Sr2NiMoO6 in I4/m, +1% uniaxial strain along [100] by GGA-PBEsol → net magnetic moment 0.20 μB per atom
Ni4Fe3Mn in P2/m, no. 10 by GGA-PBEsol → net magnetic moment 1.48 μB per atom